Calculated properties

When hexagonal Ni3Mo3BP2 in P-62m is calculated with r²SCAN, the K0 is 269 GPa.
We ran r²SCAN on trigonal U2YS2 in P-3m1 and found that its K0 is 108 GPa.
We ran GGA-PBE on RuP4 in C2221 and found that its K0 is 148 GPa.
When chalcopyrite CuBS2 is calculated with r²SCAN, the K0 is 123 GPa.